Cd$_3$MgS$_2$Te$_2$ (space group R3m, rhombohedral) by PET-OMAD-S (machine-learned potential) → lowest Γ-point phonon frequency excluding acoustic modes (imaginary reported as negative) 22.71 cm-1
Mn$_3$N (space group P6$_3$22, hexagonal) by PBEsol (remark: not the ground state) → calculated band-gap energy 0.00 eV
B$_2$PAs (space group Pmc2$_1$, orthorhombic) by HSE06 → longest As–X distance (X = first-shell neighbor) 2.074 Å
NaScPb$_2$O$_6$ (space group R3, rhombohedral), +1% biaxial strain in (10-10), no Poisson relaxation by HSE06 → calculated band-gap energy 1.88 eV